crystal; symmetry; functional; result
orthorhombic BiSc2SbO8; Imm2; an optimally tuned hybrid (PBE-based, with a spin-orbit correction); calculated E_g^dir − E_g (optimally tuned hybrid) 0.00 eV
MgAl2O4 spinel; Fd-3m; an optimally tuned hybrid (PBE-based); "calculated E_g^dir − E_g (optimally tuned hybrid) 0.01 eV; tuned fraction of short-range exact exchange 36.0 %; spread of the WF selected for tuning 0.85 Å²"
trigonal Cs6CaV2O8Te; P-3m1; an optimally tuned hybrid (PBE-based, with a spin-orbit correction); calculated E_g^dir − E_g (optimally tuned hybrid) 0.21 eV
tetragonal BaSrCaH4Cl2; P4/nmm; an optimally tuned hybrid (PBE-based, with a spin-orbit correction); calculated E_g^dir − E_g (optimally tuned hybrid) 0.10 eV